La<sub>9</sub>ScSn<sub>2</sub> (P4/mmm), neutral vacancy on the lanthanum sublattice (site 4 of 4), 24-atom supercell, referenced to the pure elements; mBEEF (remark: doubtful: it includes the strain energy of another functional's geometry); formation energy: 1.03 eV
Ce2Ru2Al, (010) film, about 10 Å thick, with Lu for the outermost Ce; HSE (remark: doubtful: the cells may differ in a second way, such as a distortion that only some of them made, so their differences needn't come from the stated change); density of states within about 0.2 eV of the Fermi level: 0.525 states/eV per atom
AsNiO<sub>4</sub> (I4<sub>1</sub>md); GGA-PBEsol (remark: doubtful: the cell is unstable against strain in DFT); elastic constant C11: 380.6 GPa; elastic constant C12: 3.99 GPa; elastic constant C13: 169.8 GPa; elastic constant C33: 488.7 GPa; elastic constant C44: 121.2 GPa
Na<sub>2</sub>S<sub>3</sub>SeTa<sub>2</sub> (11-20) surface (P3m1), slab thickness = 5.1 Å; HISS (remark: doubtful: the run may have ended in a false, metastable or unconverged electronic or spin state); ionization energy: 3.67 eV
cubic FeGaMn<sub>2</sub> (110) surface, slab thickness = 4.0 Å; HISS (remark: doubtful); work function: 4.39 eV
WAl12 (Im-3), Ti substituting for Al, 2.08% Ti; WC; density of states within about 0.4 eV of the Fermi level: 0.366 states/eV per atom
Y4Ag2InGa (R-3m); GGA-PBEsol; elastic constant C33: 128.4 GPa; elastic constant C44: 27.58 GPa; Poisson's ratio (Hill average): 0.318; longitudinal speed of sound in a polycrystal: 4.119 km/s; transverse speed of sound in a polycrystal: 2.129 km/s; elastic Debye temperature: 247.5 K
As<sub>4</sub>In<sub>7</sub>P<sub>3</sub> (Imm2), neutral hydrogen interstitial, 28-atom supercell, referenced to the pure elements; GGA-PBEsol (remark: doubtful); formation energy: 1.32 eV
L12 CuPd<sub>3</sub>; PET-OMAD-S (machine-learned potential); bulk modulus: 180 GPa
Cr<sub>4</sub>ScTa (F-43m), neutral vacancy on the chromium sublattice, calculated in a cell of 24 atoms; GGA-PBEsol; density of states within about 0.4 eV of the Fermi level: 0.945 states/eV per atom
CuO<sub>8</sub>P<sub>2</sub>Sr<sub>2</sub> (C2/m); HSEsol (remark: not the ground state); computed gap between filled and empty levels: 3.521 eV; largest spin moment on one atom: 0.761 μB
CdMg<sub>2</sub>N<sub>2</sub> (110) surface (I4/mmm), slab thickness = 8.8 Å; GGA-PBEsol; electron affinity: 3.78 eV
HgO<sub>2</sub>Rb<sub>2</sub> (I4/mmm), selenium on the oxygen site, 1-in-18 replacement; HSE; computed widest gap near the Fermi level: 3.514 eV; computed gap between filled and empty levels: 3.514 eV
BaCuPt (P-6m2), lanthanum on the barium site, 1-in-8 replacement; r2SCAN+D3(BJ)-ATM; substitution energy: -0.68 eV
Co4B6O13 (I-43m); rMS-RPBEl (remark: not the ground state); largest spin moment on one atom: 2.654 μB
GePt<sub>4</sub>Y, slab cut parallel to the (001) plane, slab thickness of about 14 Å, indexed in the ordered cell, Y atoms nearest the surface replaced with Sc; WC; density of states within about 0.2 eV of the Fermi level: 0.442 states/eV per atom
Cu<sub>2</sub>LiS<sub>4</sub>Ta (P-42m); GGA-PBEsol; computed band gap: 1.88 eV
C<sub>4</sub>TaTi<sub>4</sub> (I4/m), neutral hydrogen interstitial, 36-atom supercell, referenced to the pure elements; MACE-MPA-0 (machine-learned potential); formation energy: -0.67 eV
SrYAuS3 (P21/m); r²SCAN (remark: doubtful); mean electron effective mass: 0.43 m_e
NiV (P4/nmm); r2SCAN+rVV10; formation energy: -0.17 eV/atom
MgTe<sub>3</sub>Zn<sub>2</sub> (110) surface (C222<sub>1</sub>), slab thickness = 17.7 Å; HLE16; electron affinity: 4.63 eV
As<sub>4</sub>MoNb (P2/m); r²SCAN; computed band gap: 0.00 eV
Cu<sub>3</sub>Ga<sub>3</sub>Se<sub>2</sub>Te<sub>4</sub> (Cc), phosphorus on the selenium site (site 1 of 2), 1-in-4 replacement; r²SCAN; lattice constant a: 20.30 Å; lattice constant b: 8.278 Å; lattice constant c: 7.160 Å; mean distance from the doped site to its 4 nearest neighbours: 2.287 Å; change in volume per atom: -1.378 %
NbTa<sub>8</sub> (I4/mmm); r2SCAN+D3(BJ); volume: 17.8 Å³/atom
N<sub>3</sub>Ti<sub>4</sub>Zn (P6<sub>3</sub>/mmc); WC; density of states within about 0.4 eV of the Fermi level: 0.476 states/eV per atom
delafossite AgInO2 (R-3m), Sc substituting for In, 1 in 7; GW (G₀W₀@r2SCAN); computed widest gap near the Fermi level: 2.058 eV; computed gap between filled and empty levels: 2.058 eV; vs expt.: undoped AgInO2 (R-3m): band gap = 2.0 eV
Ga<sub>4</sub>IrRu<sub>2</sub>Sr (R-3m), neutral vacancy on the gallium sublattice (4-fold site), 32-atom supercell, referenced to the pure elements; PET-OMat-S (machine-learned potential); formation energy: 1.97 eV
Y3SnC (Pm-3m, No. 221); r²SCAN; lattice constant a: 4.888 Å
Co<sub>4</sub>Nb<sub>2</sub>Si<sub>4</sub>TaTi (Pmm2); GGA-PBEsol; density: 8.061 g/cm³; mean distance to the nearest neighbour: 2.540 Å; lattice constant a: 3.490 Å; lattice constant b: 3.780 Å; lattice constant c: 11.91 Å; mean distance from Ti to its 12 nearest neighbours: 2.648 Å
Y3Ru3Ga8 (C2/m), Sc substituting for Y (16-fold site), 1 in 6; HISS; density of states within about 0.4 eV of the Fermi level: 0.357 states/eV per atom
ClNdTe, slab cut parallel to the (001) plane, ≈8 Å thick, Te → S substitution at the outermost Te sites; GGA-PBEsol; net magnetic moment: 1.00 μB/atom
Rb2PdAgF6 (I4/mmm), neutral Ag interstitial, 30-atom cell, from the pure elements; WC (remark: doubtful: it includes the strain energy of another functional's geometry); formation energy: 2.30 eV